First-principles data

Compound; Space group; Functional; Surface energy [J/m2]
CuMnS2(10-14); R3m; r2SCAN; 0.46